Calculated properties

* orthorhombic RuPd₂Co₃Si₃ (Amm2): revTPSS magnetization M 0.33 μ_B/atom
* trigonal Ga₂TeSe (P3̄m1), -3.6% [0001] uniaxial strain: optB88-vdW elastic strain energy 4.114 meV atom⁻¹, uniaxial normal stress (compression negative) -1.340 GPa